gaseous Ge(OH)2, name: dihydroxogermanium
functional: ωB97X-D3(BJ)
Hirshfeld charge on the Ge atom: 0.38 e
least positive Hirshfeld charge on one hydroxo ligand: -0.20 e
most positive Hirshfeld charge on one hydroxo ligand: -0.18 e

gaseous GeH2(iBu)⁺, singlet, cation of: dihydrido(isobutyl)germanium
functional: ωB97X-D3(BJ)
Hirshfeld charge on the Ge atom: 0.63 e
Hirshfeld charge on each lone H on the central Ge: 0.01 e
Hirshfeld charge on the isobutyl ligand: 0.35 e

gaseous Ge(O)Me, name: methyloxogermanium
functional: ωB97X-D3(BJ)
Hirshfeld charge on the Ge atom: 0.41 e
Hirshfeld charge on the O atom: -0.41 e
Hirshfeld charge on the methyl ligand: 0.00 e
Hirshfeld spin population on the Ge atom: 0.44
Hirshfeld spin population on the O atom: 0.33
Hirshfeld spin population on the methyl ligand: 0.23

gaseous GeHFCl2⁺, doublet, cation of: dichlorofluorogermane
functional: ωB97X-D3(BJ)
Hirshfeld charge on the Ge atom: 0.67 e
Hirshfeld charge on the H atom: 0.07 e
Hirshfeld charge on the F atom: -0.15 e
Hirshfeld charge on each Cl atom: 0.20 e
Hirshfeld spin population on the Ge atom: 0.01
Hirshfeld spin population on the H atom: 0.00

gaseous GeCl2(NMe3)⁺, doublet, cation of: dichloro(trimethylamine)germanium
functional: ωB97X-D3(BJ)
Hirshfeld charge on the Ge atom: 0.48 e
Hirshfeld charge on each Cl atom: -0.03 e
Hirshfeld charge on the trimethylamine ligand: 0.58 e
Hirshfeld spin population on the Ge atom: 0.60
Hirshfeld spin population on each Cl atom: 0.14
Hirshfeld spin population on the trimethylamine ligand: 0.12

gaseous GeF4(NMe3)⁺, doublet, in loosely held pieces, cation of: tetrafluoro(trimethylamine)germanium
functional: ωB97X-D3(BJ)
Hirshfeld charge on the Ge atom: 0.79 e
least positive Hirshfeld charge on one F atom: -0.20 e
most positive Hirshfeld charge on one F atom: -0.18 e
Hirshfeld spin population on the Ge atom: 0.00
Hirshfeld spin population on each F atom: 0.00

gaseous Ge(NCO)4⁺, doublet, cation of: tetrakis(isocyanato)germane
functional: ωB97X-D3(BJ)
Hirshfeld charge on the Ge atom: 0.74 e
least positive Hirshfeld charge on one isocyanato ligand: -0.05 e
most positive Hirshfeld charge on one isocyanato ligand: 0.18 e
Hirshfeld spin population on the Ge atom: 0.01
lowest Hirshfeld spin population on one isocyanato ligand: 0.00
highest Hirshfeld spin population on one isocyanato ligand: 0.50

gaseous GeCl3(NC4H8)⁻, doublet, anion of: trichloro(pyrrolidino)germane
functional: ωB97X-D3(BJ)
Hirshfeld charge on the Ge atom: 0.28 e
least positive Hirshfeld charge on one Cl atom: -0.34 e
most positive Hirshfeld charge on one Cl atom: -0.29 e
Hirshfeld charge on the pyrrolidino ligand: -0.31 e
Hirshfeld spin population on the Ge atom: 0.45
lowest Hirshfeld spin population on one Cl atom: 0.09

gaseous GeH3(NCO)⁺, doublet, cation of: (isocyanato)germane
functional: ωB97X-D3(BJ)
Hirshfeld charge on the Ge atom: 0.56 e
Hirshfeld charge on each H atom: 0.01 e
Hirshfeld charge on the isocyanato ligand: 0.40 e
Hirshfeld spin population on the Ge atom: 0.03
Hirshfeld spin population on each H atom: 0.01
Hirshfeld spin population on the isocyanato ligand: 0.93

gaseous GeMe3(NH2), name: aminotrimethylgermane
functional: ωB97X-D3(BJ)
Hirshfeld charge on the Ge atom: 0.44 e
least positive Hirshfeld charge on one methyl ligand: -0.10 e
most positive Hirshfeld charge on one methyl ligand: -0.09 e
Hirshfeld charge on the amido ligand: -0.16 e

gaseous GeCl3(dmae)⁺, doublet, rearranged, cation of: trichloro(2-dimethylaminoethoxy)germane
functional: ωB97X-D3(BJ)
Hirshfeld charge on the Ge atom: 0.48 e
least positive Hirshfeld charge on one Cl atom: -0.11 e
most positive Hirshfeld charge on one Cl atom: -0.05 e
Hirshfeld spin population on the Ge atom: 0.00
Hirshfeld spin population on each Cl atom: 0.00

gaseous GeH3(vinyl)⁺, doublet, cation of: vinylgermane
functional: ωB97X-D3(BJ)
Hirshfeld charge on the Ge atom: 0.45 e
least positive Hirshfeld charge on one lone H on the central Ge: -0.01 e
most positive Hirshfeld charge on one lone H on the central Ge: 0.01 e
Hirshfeld charge on the vinyl ligand: 0.55 e
Hirshfeld spin population on the Ge atom: 0.07
lowest Hirshfeld spin population on one lone H on the central Ge: 0.00

gaseous GeHF3⁻, doublet, anion of: trifluorogermane
functional: ωB97X-D3(BJ)
Hirshfeld charge on the Ge atom: 0.20 e
Hirshfeld charge on the H atom: -0.11 e
least positive Hirshfeld charge on one F atom: -0.38 e
most positive Hirshfeld charge on one F atom: -0.33 e
Hirshfeld spin population on the Ge atom: 0.65
Hirshfeld spin population on the H atom: 0.07

gaseous GeMe3(vinyl)⁺, doublet, cation of: trimethyl(vinyl)germane
functional: ωB97X-D3(BJ)
Hirshfeld charge on the Ge atom: 0.48 e
least positive Hirshfeld charge on one methyl ligand: 0.02 e
most positive Hirshfeld charge on one methyl ligand: 0.05 e
Hirshfeld charge on the vinyl ligand: 0.43 e
Hirshfeld spin population on the Ge atom: 0.09
lowest Hirshfeld spin population on one methyl ligand: 0.00

gaseous GeMe2(iPr)⁺, singlet, cation of: isopropyldimethylgermanium
functional: ωB97X-D3(BJ)
Hirshfeld charge on the Ge atom: 0.70 e
Hirshfeld charge on each methyl ligand: 0.08 e
Hirshfeld charge on the isopropyl ligand: 0.15 e

gaseous Ge(OEt)2⁺, doublet, rearranged, cation of: diethoxogermanium
functional: ωB97X-D3(BJ)
Hirshfeld charge on the Ge atom: 0.65 e
Hirshfeld spin population on the Ge atom: 0.03

gaseous GeH3(SMe)⁻, doublet, anion of: (methanethiolato)germane
functional: ωB97X-D3(BJ)
remark: the ion is at best metastable
Hirshfeld charge on the Ge atom: -0.09 e
least positive Hirshfeld charge on one lone H on the central Ge: -0.17 e
most positive Hirshfeld charge on one lone H on the central Ge: -0.13 e
Hirshfeld charge on the methanethiolato ligand: -0.49 e
Hirshfeld spin population on the Ge atom: 0.49
lowest Hirshfeld spin population on one lone H on the central Ge: 0.02

gaseous GeF(dmamp)⁺, doublet, cation of: (1-dimethylamino-2-methyl-2-propoxo)fluorogermanium
functional: ωB97X-D3(BJ)
Hirshfeld charge on the Ge atom: 0.63 e
Hirshfeld charge on the F atom: -0.18 e
Hirshfeld charge on the 1-dimethylamino-2-methyl-2-propoxo ligand: 0.55 e
Hirshfeld spin population on the Ge atom: 0.62
Hirshfeld spin population on the F atom: 0.10
Hirshfeld spin population on the 1-dimethylamino-2-methyl-2-propoxo ligand: 0.29

gaseous Ge(OMe)3⁺, singlet, cation of: trimethoxogermanium
functional: ωB97X-D3(BJ)
Hirshfeld charge on the Ge atom: 0.88 e
Hirshfeld charge on each methoxo ligand: 0.04 e

gaseous GeMe3(OMe), name: methoxytrimethylgermane
functional: ωB97X-D3(BJ)
Hirshfeld charge on the Ge atom: 0.47 e
least positive Hirshfeld charge on one methyl ligand: -0.09 e
most positive Hirshfeld charge on one methyl ligand: -0.07 e
Hirshfeld charge on the methoxo ligand: -0.22 e

gaseous Ge(OH)3⁻, singlet, anion of: trihydroxogermanium
functional: ωB97X-D3(BJ)
Hirshfeld charge on the Ge atom: 0.06 e
Hirshfeld charge on each hydroxo ligand: -0.35 e

gaseous GeMe3(vinyl), name: trimethyl(vinyl)germane
functional: ωB97X-D3(BJ)
Hirshfeld charge on the Ge atom: 0.40 e
Hirshfeld charge on each methyl ligand: -0.10 e
Hirshfeld charge on the vinyl ligand: -0.12 e

gaseous GeMe3(StBu), name: (tert-butanethiolato)trimethylgermane
functional: ωB97X-D3(BJ)
Hirshfeld charge on the Ge atom: 0.37 e
Hirshfeld charge on each methyl ligand: -0.09 e
Hirshfeld charge on the tert-butanethiolato ligand: -0.12 e

gaseous GeCl2(OH)2⁻, doublet, anion of: dichlorodihydroxygermane
functional: ωB97X-D3(BJ)
Hirshfeld charge on the Ge atom: 0.29 e
least positive Hirshfeld charge on one Cl atom: -0.44 e
most positive Hirshfeld charge on one Cl atom: -0.33 e
Hirshfeld charge on each hydroxo ligand: -0.26 e
Hirshfeld spin population on the Ge atom: 0.53
lowest Hirshfeld spin population on one Cl atom: 0.17

gaseous GeMe3(OH), name: hydroxytrimethylgermane
functional: ωB97X-D3(BJ)
Hirshfeld charge on the Ge atom: 0.46 e
least positive Hirshfeld charge on one methyl ligand: -0.09 e
most positive Hirshfeld charge on one methyl ligand: -0.07 e
Hirshfeld charge on the hydroxo ligand: -0.21 e

gaseous GeCl4(NHMe2)⁺, doublet, in loosely held pieces, cation of: tetrachloro(dimethylamine)germanium
functional: ωB97X-D3(BJ)
Hirshfeld charge on the Ge atom: 0.43 e
least positive Hirshfeld charge on one Cl atom: -0.10 e
most positive Hirshfeld charge on one Cl atom: -0.04 e
Hirshfeld spin population on the Ge atom: 0.00
lowest Hirshfeld spin population on one Cl atom: 0.00
highest Hirshfeld spin population on one Cl atom: 0.01

gaseous Ge(O)H2, name: dihydridooxogermanium
functional: ωB97X-D3(BJ)
Hirshfeld charge on the Ge atom: 0.52 e
Hirshfeld charge on the O atom: -0.45 e
Hirshfeld charge on each H atom: -0.03 e

gaseous GeClI3⁺, doublet, cation of: chlorotriiodogermane
functional: ωB97X-D3(BJ)
Hirshfeld charge on the Ge atom: 0.32 e
Hirshfeld charge on the Cl atom: -0.02 e
least positive Hirshfeld charge on one I atom: 0.15 e
most positive Hirshfeld charge on one I atom: 0.27 e
Hirshfeld spin population on the Ge atom: 0.01
Hirshfeld spin population on the Cl atom: 0.00

gaseous Ge(NH2)2⁺, doublet, cation of: diamidogermanium
functional: ωB97X-D3(BJ)
Hirshfeld charge on the Ge atom: 0.73 e
Hirshfeld charge on each amido ligand: 0.13 e
Hirshfeld spin population on the Ge atom: 0.58
Hirshfeld spin population on each amido ligand: 0.21

gaseous GeMeEt⁺, doublet, cation of: ethyl(methyl)germanium
functional: ωB97X-D3(BJ)
Hirshfeld charge on the Ge atom: 0.71 e
Hirshfeld charge on the methyl ligand: 0.11 e
Hirshfeld charge on the ethyl ligand: 0.18 e
Hirshfeld spin population on the Ge atom: 0.66
Hirshfeld spin population on the methyl ligand: 0.14
Hirshfeld spin population on the ethyl ligand: 0.20

gaseous GeHBr2⁺, singlet, cation of: dibromogermyl radical
functional: ωB97X-D3(BJ)
Hirshfeld charge on the Ge atom: 0.63 e
Hirshfeld charge on the H atom: 0.06 e
Hirshfeld charge on each Br atom: 0.15 e

gaseous GeF2(OH)2⁻, doublet, anion of: difluorodihydroxygermane
functional: ωB97X-D3(BJ)
Hirshfeld charge on the Ge atom: 0.30 e
Hirshfeld charge on each F atom: -0.37 e
Hirshfeld charge on each hydroxo ligand: -0.28 e
Hirshfeld spin population on the Ge atom: 0.64
Hirshfeld spin population on each F atom: 0.12
Hirshfeld spin population on each hydroxo ligand: 0.06